With DFT (PBEsol), we obtain for a (112̄0) slab of Al2 As3 Ga3 N2 (space group R3m) (5.5 Å film) an ionization energy of 5.1 eV.
With TASK, we obtain for a (010) slab of Br1 Cl1 H1 Na1 (space group Cm) (4.4 Å film) an ionization energy of 7.6 eV.
Calculations on a thin film exposing the (110) face of Bi1 Rb3 (about 10 Å thick) with HSE06 hybrid DFT yield an ionization energy of 2.8 eV.
Calculations on a freestanding sheet of tetragonal H₄NI (2 layers) with DFT-LDA yield an ionization energy of 6.9 eV.
Calculations on a freestanding sheet of Ga5 In1 Se3 Te3 (space group Cm) (2 layers) with r2SCAN+D3(BJ) (remark: doubtful) yield an ionization energy of 5.3 eV.
With DFT (PBEsol), we obtain for a (010) slab of As2 Ga5 P3 (space group Cm) (7.8 Å film) an ionization energy of 5.2 eV.
With rVV10, we obtain for a freestanding sheet of Cl1 Sb1 Se1 (space group C2/m) (1 layer) an ionization energy of 6.3 eV.
With r2SCAN meta-GGA, we obtain for the (100) surface of Ba4SbTe2Cl (space group I4/mmm) (6.9 Å film) an ionization energy of 3.4 eV.
With HSE06 hybrid DFT, we obtain for a (010) slab of Ga1 P1 Rb1 (space group C2/m) (4.0 Å film) an ionization energy of 2.4 eV.
With r2SCAN+SOC, we obtain for a (010) slab of Au1 Ba1 Sc1 Se3 (space group P2₁/m) (8.1 Å film) an ionization energy of 5.0 eV.
Calculations on a (001) slab of Bi3 Ga1 O6 (space group P2₁/c) (12.2 Å film) with r2SCAN meta-GGA (remark: doubtful: the cells may differ in a second way, such as a distortion that only some of them made, so their differences needn't come from the stated change) yield an ionization energy of 4.9 eV.
Calculations on a (010) slab of Br1 Mn1 Sb1 Se2 (space group Pnma) (7.9 Å film) with r2SCAN+rVV10 (remark: not the ground state) yield an ionization energy of 5.6 eV.
With HSE06 hybrid DFT, we obtain for the (010) surface of GaAlS2Se (space group Cm) (11.2 Å film) an ionization energy of 6.7 eV.
Calculations on a (112̄0) slab of NiAs-type MgTe (12.5 Å film) with DFT (PBEsol) yield an ionization energy of 5.7 eV.
With HISS, we obtain for a (010) slab of Au1 Ba1 S3 Sc1 (space group P2₁/m) (7.8 Å film) an ionization energy of 6.2 eV.
Calculations on a (010) slab of Ag1 In1 Se3 Zn1 (space group Cm) (8.3 Å film) with r2SCAN+D3(BJ)-ATM yield an ionization energy of 5.8 eV.
With MVS, we obtain for the (111) surface of Te (space group Pm-3m) (10.9 Å film) an ionization energy of 5.7 eV. In the lab, Te (P3121) shows an ionisation energy of 4.9 eV (photoemission threshold).
Calculations on a freestanding sheet of S2 Se8 Sn5 (space group C2/m) (1 layer) with PBEsol+D3 yield an ionization energy of 6.1 eV.
With revTPSS, we obtain for a (001) slab of Al1 P3 Si1 (space group Pnma) (9.1 Å film) an ionization energy of 5.2 eV.
With DFT (PBEsol), we obtain for a freestanding sheet of Ga1 In3 S1 Se3 an ionization energy of 6.1 eV.
Calculations on a (110) slab of O1 S1 Y1 (space group Cmce) (5.1 Å film) with HSE06 hybrid DFT yield an ionization energy of 5.4 eV.
With optB86b-vdW, we obtain for a thin film exposing the (010) face of As2 Ga3 P1 (about 10 Å thick ({10-10} on the underlying hexagonal axes)) an ionization energy of 5.0 eV.
With DFT (PBEsol), we obtain for a (110) slab of F6 Pd1 Tl2 (space group Fm3̄m) (12.1 Å film) an ionization energy of 7.3 eV.
Calculations on a (100) slab of F3 In1 Tl1 (space group I4/mmm) (8.6 Å film) with DFT (PBEsol) yield an ionization energy of 5.8 eV.
Calculations on a (010) slab of In2 Mn1 O8 Te1 (space group Cmmm) (10.4 Å film) with HSE06 hybrid DFT yield an ionization energy of 8.3 eV.
Calculations on a neutral Sn-on-Se antisite (next to 2 Ge and 1 Sn) in a sheet of Ge6SnSe8 (30-atom cell) with GAM yield an ionization energy of 4.7 eV.
With r2SCAN+D3(BJ)-ATM, we obtain for a freestanding sheet of Br2 O1 Y2 an ionization energy of 4.3 eV.
Calculations on a (100) slab of K2 Pd1 S2 (space group Immm) (7.2 Å film) with DFT (PBEsol) yield an ionization energy of 3.1 eV.
With HSEsol, we obtain for a (112̄0) slab of Bi1 Li1 Sn3 Te5 (space group R3m) (4.4 Å film) an ionization energy of 5.1 eV.
Calculations on a (100) slab of Br4 Cs2 I2 Sn1 (space group I4/mmm) (11.9 Å film) with r2SCAN meta-GGA yield an ionization energy of 6.6 eV.
With DFT (PBEsol), we obtain for a (112̄0) slab of Hg1 Mg1 Te2 (space group R3m) (4.6 Å film) an ionization energy of 5.5 eV.
Calculations on a (100) slab of Ba2 O1 P2 Sr2 (space group I4/mmm) (9.6 Å film) with DFT-LDA yield an ionization energy of 2.5 eV.